Compound; Space group; System; Functional; Remark; Result
Cu3Ni3In2Sb2; Pmm2, no. 25; cell parameters taken from Pd3Ni3In2Sb2; GGA-PBEsol; -; near-Fermi-level density of states (DOS, window half-width ≈ 0.2 eV) 0.390 states/eV per atom
O3-LiNiO2; -; (0001) plane strained biaxially by +0.75%; PW91; doubtful: the average over energy may be far from the value at the Fermi level itself, and can even change the other way; near-Fermi-level density of states (DOS, window half-width ≈ 0.2 eV) 0.598 states/eV per atom
MoZrS4; Cmmm; at 1 GPa; GGA-PBEsol; -; near-Fermi-level density of states (DOS, window half-width ≈ 0.2 eV) 0.721 states/eV per atom
VMoN2; P-3m1; -; AM05; -; "near-Fermi-level density of states (DOS, window half-width ≈ 0.2 eV) 0.478 states/eV per atom; average Fermi velocity 4.936 10⁵ m/s"